Simulation summary

We ran r²SCAN on S substituting for Si at the coincidence interface of tetragonal MoSi2(110) with β-Si3N4(0001) (substituting on the most open Si site, one solute atom per 0.53 nm², matched at 3:1 surface cells, rotated by 29.9°, Si3N4 strained by 3.1% and 2.8%) (remark: not checked against measurements; an idealized interface, with no sites tried inside the Si3N4) and found that its solute binding energy relative to a substitutional site in bulk MoSi2, negative if bound is -1.74 eV.
When Ti substituting for Si at the coincidence interface of tetragonal MoSi2(110) with Ta-terminated WC-type TaN(0001) (substituting on the most compressed Si site, one solute atom per 0.71 nm², matched at 4:9 surface cells, rotated by 0.1°, TaN strained by 2.8% and 2.5%) is calculated with r²SCAN (remark: not checked against measurements; an idealized interface, with no sites tried inside the TaN), the solute binding energy relative to a substitutional site in bulk MoSi2, negative if bound is 0.03 eV.
We ran r²SCAN on MoSi2 (C11b), (114)[1-10] symmetric tilt GB, Ti on Mo site (solute swapped for a Mo atom 2.1 Å from the plane of the boundary, one per 0.81 nm² of boundary area) (remark: not checked against measurements) and found that its solute binding energy relative to a substitutional site in bulk MoSi2, negative if bound is -0.47 eV.